Calculated properties

Calculations on MgZrN₂ [I4₁/amd, no. 141] with DFT (PBEsol) yield a density of 5.28 g/cc and an energy above the convex hull of competing phases of -77 meV/atom.
With r2SCAN meta-GGA, we obtain for the (103) facet of Rh₂InGa [P4/mmm, no. 123] a work function Φ of 4.57 eV.